Computed values

ZrPd4Zn5 (P4/mmm), (110) surface, 6.5 Å film / r²SCAN+SOC (remark: doubtful) / density of states within about 0.2 eV of the Fermi energy: 0.376 states/eV per atom
CaFeNiSi2(100) slab (I-4m2, no. 119), 7.7 Å thick layer / r²SCAN / density of states within about 0.2 eV of the Fermi energy: 0.524 states/eV per atom / spin polarisation in the vicinity of the Fermi level: -3.39 % / max. atomic spin moment ms: 2.483 μ_B
RhZn2Al6(10-10) slab (P-62m, no. 189), 18.4 Å thick layer / mBEEF / density of states within about 0.2 eV of the Fermi energy: 0.347 states/eV per atom
Fr2N2Br(010) slab (C2/m, no. 12), 7.4 Å thick layer / r²SCAN / density of states within about 0.2 eV of the Fermi energy: 0.552 states/eV per atom